First-principles data

Q: What does RPBE ΔSCF on r2SCAN+rVV10 geometries give for a surface Ir atom (bonded to 9 Ir, and to F of the adsorbate; 1.2 Å below the adsorbate-free surface's top heavy atom) beside reacted CF (split into CO (with O from the slab, on Ir) and F (on Ir)) on p(2×2)-O/Ir(111) (0.25 ML, fcc hollow) (coverage 0.98 per nm²) (remark: its lab check passed, but had no case like this; other products may be lower)?
A: The iridium 4f7/2 electron binding energy below the Fermi level after calibration against a single experimental peak is 61.02 eV and the iridium 4f7/2 core-electron binding energy shift (ΔCEBE) from the same level in the substrate is 0.21 eV.